Calculated properties

We ran r2SCAN+rVV10 on α-Bi2O3 and found that its total magnetic moment per atom is 0.00 μB/atom.
We ran revTPSS on CoIn3 (space group P42/mnm) and found that its total magnetic moment per atom is 0.00 μB/atom.